Simulation summary

compound, space group, case, method, Bader charge of Al (ground state) [e], change in the Bader charge of Al (from the perfect crystal) [e]
alpha-aluminum(III) oxide, -, "substitutional arsenic impurity at the aluminum site, charge -2, atom: Al with 6 O at 1.85 to 2.23 Å, 2.7 Å from the defect", r2SCAN, 2.47, -0.04
wurtzite aluminium nitride, P6₃mc, "nitrogen self-interstitial, charge -1, atom: Al with 4 N at 1.75 to 1.90 Å, 1.7 Å from the defect", r2SCAN, 2.38, -0.02